Simulation summary

At the MACE-MPA-0 (machine-learned potential) level, PbBeN₂ (space group I-42d) (on the lattice of BeGeN2) shows an arithmetic mean of the Voigt and Reuss shear moduli of 64.49 GPa, an aggregate Young's modulus Y (VRH) of 182.4 GPa, a single-crystal elastic constant C11 of 451.3 GPa, a single-crystal elastic constant C12 of 338.1 GPa, a single-crystal elastic constant C13 of 335.9 GPa and a single-crystal elastic constant C33 of 343.1 GPa.

At the PBEsol level, a sheet of B2NP shows an EA of 3.82 eV.

According to PBEsol, GaHgF₅ (space group Immm) has a hole effective mass (harmonic mean over directions) of 1.655 m0.

At the mBJ level, RbSeO₂F (space group P2₁/m) shows a calculated minimum direct energy gap of 4.595 eV.

According to PET-OMat-S (machine-learned potential), Al₃NiCuIrLa₃ (space group P-62m) has a lowest zone-center optical phonon frequency (negative if imaginary) of 63.39 cm⁻¹.

Measurements on TiS2 (C6, P-3m1) find an optical gap of 0.7 eV (298 K, Ti1+xS2, x near 0). At the MN15 level, cubic titanium disulfide (space group Fd-3m) shows a calculated electronic band gap of 1.68 eV.

At the PET-OMAD-S (machine-learned potential) level, AlIn₅As₄Sb₂ (space group P3m1) shows an incompressibility of 50 GPa.

According to r2SCAN, Cs3Ag2I (space group P4/mmm) (-1.5% uniaxial strain along [100]) has a mean atomic volume of 45.7 Å^3/atom.

At the optB88-vdW level, SnSc₂BaO₆ (space group P4/mmm) (on the lattice of BaAl2SnO6) shows a density of states N(E) averaged over approximately E_F ± 0.2 eV of 0.404 states/eV per atom.

According to optB88-vdW, Nb₃S₂ (space group I4/mmm) has a mean atomic volume of 17.7 Å^3/atom.

According to r2SCAN+rVV10+SOC, C₇H₅IO₂ (space group P2₁) (remark: doubtful) has a hole effective mass (harmonic mean over directions) of 1.847 m0.

At the r2SCAN level, Ce2PdPt5Al4 (space group Cmmm) (remark: doubtful) shows a density of states N(E) averaged over approximately E_F ± 0.4 eV of 0.829 states/eV per atom.

According to r2SCAN, Au₆Ba₂SiGe (space group P4mm) (at 4 GPa) has a mean atomic volume of 22.0 Å^3/atom.

At the HSE06 level, NbYPb₂O₆ (space group C2/m) (on the lattice of Pb2LaNbO6) shows a calculated minimum direct energy gap of 3.775 eV and a median optical transition energy E_med of 7.577 eV.

According to vdW-DF2, HfNi7 (space group P-6m2) (+3.6% shear strain between [1-100] and [0001]) has a density of states N(E) averaged over approximately E_F ± 0.2 eV of 1.663 states/eV per atom, a spin polarization ratio near the Fermi energy of -23.41 % and a largest local magnetic moment (spin contribution) of 0.146 μB.

According to PBEsol, zinc germanium nitride (space group R3m) has an incompressibility of 166 GPa.

According to HSE12s, iridium tetrafluoride (space group Fdd2) (at 7.5 GPa) has a calculated electronic band gap of 2.17 eV.

According to PBEsol, CrMo₂NbN₂ (space group P4mm) (+1% biaxial strain in the (001) plane) has an elastic strain energy of 3.336 meV per atom and a ⟨σ_∥⟩ (tension positive) of 4.969 GPa.

According to r2SCAN, Zn₂Ag₂Pb₃P₄ (space group P-3m1) has a cell parameter a of 4.230 angstrom, a c of 15.48 angstrom, a density ρ of 7.558 g/cm³ and a mean nearest-neighbor separation of 2.646 angstrom.

According to HSEsol+SOC, C₄H₁₀NO₅Re (space group Pca2₁) (at 2 GPa) (remark: doubtful) has a hole effective mass (harmonic mean over directions) of 5.252 m0.

At the LDA level, La3Rh2InGa2 (space group Amm2) shows a mean atomic volume of 22.6 Å^3/atom.

According to optB88-vdW, Co₁₂W (space group Im-3) has a net magnetization of 1.17 μB/atom.

According to r2SCAN, Ni2AuCuSn4 (space group P-3m1) has a density of states N(E) averaged over approximately E_F ± 0.4 eV of 0.401 states/eV per atom.

According to PBEsol, NiPtFe₃Mn (space group Pm) has a density of states N(E) averaged over approximately E_F ± 0.2 eV of 1.267 states/eV per atom, a spin polarization ratio near the Fermi energy of 16.41 % and a largest local magnetic moment (spin contribution) of 2.498 μB.